Simulation summary

Formula  Symmetry  Case  Functional  Result
Mn3Cu3ZnAl5  P4mm  -  WC  density of states within about 0.4 eV of the Fermi level 0.443 states/eV per atom; spin polarisation near the Fermi level -21.10 %; largest spin moment on one atom 2.279 μB
Ti4NiP  P4/mcc  +0.75% biaxial strain in the (100) plane  PBEsol  density of states within about 0.4 eV of the Fermi level 1.030 states/eV per atom; energy relative to the unstrained cell 0.953 meV/atom